| Compound | System | Theory | Remark | Result |
|---|---|---|---|---|
| SiO2 on 4H-SiC(11-20) | O vacancy (charge +2; 2.0 Å into the amorphous SiO2 from the interface; nearest its centre are O at 1.4 Å, Si at 1.8 Å and Si at 2.3 Å) in a stack | PBEsol on HSE06 geometries | atoms' shifts narrowly missed their lab check; one small model of the interface; atoms move off their sites | initial-state O 1s binding-energy shift caused by the defect (one atom 1.4 Å from the defect's centre) 1.92 eV; initial-state Si 2p binding-energy shift caused by the defect (one atom 1.8 Å from the defect's centre) 2.01 eV; initial-state Si 2p binding-energy shift caused by the defect (one atom 2.3 Å from the defect's centre) 2.38 eV; initial-state O 1s binding-energy shift caused by the defect (one atom 2.4 Å from the defect's centre) 1.99 eV; initial-state C 1s binding-energy shift caused by the defect (one atom 2.7 Å from the defect's centre) 1.92 eV; initial-state O 1s binding-energy shift caused by the defect (mean over 2 atoms 2.8 Å from the defect's centre) 1.63 eV |
| GaN(1-100)–SiO2 interface structure | O vacancy (charge +2; 4.3 Å into the amorphous SiO2 from the interface; nearest its centre are O at 2.3 Å, O at 2.6 Å and O at 2.6 Å) in a stack | PBEsol on HSE06 geometries | atoms' shifts narrowly missed their lab check; one small model of the interface | initial-state O 1s binding-energy shift caused by the defect (one atom 2.9 Å from the defect's centre) 1.63 eV; initial-state O 1s binding-energy shift caused by the defect (one atom 3.0 Å from the defect's centre, the lower in value of 2 sorts there) 1.21 eV; initial-state O 1s binding-energy shift caused by the defect (one atom 3.0 Å from the defect's centre, the higher in value of 2 sorts there) 1.44 eV; initial-state Si 2p binding-energy shift caused by the defect (one atom 3.1 Å from the defect's centre) 1.64 eV; initial-state O 1s binding-energy shift caused by the defect (one atom 3.1 Å from the defect's centre, the lower in value of 2 sorts there) 0.82 eV; initial-state O 1s binding-energy shift caused by the defect (one atom 3.1 Å from the defect's centre, the higher in value of 2 sorts there) 1.03 eV |